Within LAK on r²SCAN geometries, an O atom (bonded to 1 In and 2 Ga; 3.97 Å from the defect) at interstitial H (charge +1; as a hydroxyl; nearest metals Ga at 2.5 Å, Zn at 2.6 Å, Zn at 2.8 Å, In at 2.9 Å and In at 2.9 Å) in In-Ga-Zn oxide (amorphous, 2:3:1 metal atomic ratio) (remark: such values missed their lab check; a learned potential made the glass) is found to have an oxygen-17 quadrupolar coupling C_Q of 4.71 MHz. An O atom (bonded to 1 In and 3 Zn; 3.04 Å from the defect) at interstitial H (charge -1; as H on metal; nearest metals Zn at 1.5 Å, Zn at 1.8 Å, Zn at 2.1 Å, Zn at 2.7 Å and Zn at 3.1 Å) in amorphous In-Zn oxide (In:Zn = 1:3) was studied in HSE06 on r²SCAN geometries (remark: such values missed their lab check; a learned potential made the glass; usually not the lowest form at this charge), where its oxygen-17 quadrupolar coupling C_Q equals 3.08 MHz. Within LAK on r²SCAN geometries, an O atom (bonded to 1 In and 3 Zn; 2.64 Å from the defect) at interstitial H (charge -1; as H on metal; nearest metals Ga at 1.6 Å, Zn at 1.9 Å, Zn at 3.1 Å, In at 3.2 Å and In at 3.3 Å) in amorphous In-Ga-Zn oxide (In:Ga:Zn = 2:1:3) (remark: such values missed their lab check; a learned potential made the glass; usually not the lowest form at this charge; includes a lasting rearrangement of the glass) is found to have an oxygen-17 quadrupolar coupling C_Q of -1.76 MHz. An O atom (bonded to 2 In and 1 Ga; 3.64 Å from the defect) at an O vacancy (charge +2; the missing O was bonded to 2 In and 1 Ga; nearest metals Ga at 2.1 Å, In at 2.5 Å, In at 2.7 Å, In at 3.1 Å and In at 3.2 Å) in amorphous InGaO_x (In/Ga = 3/1) was studied in LAK on r²SCAN geometries (remark: such values missed their lab check; a learned potential made the glass), where its oxygen-17 quadrupolar coupling C_Q equals 5.57 MHz.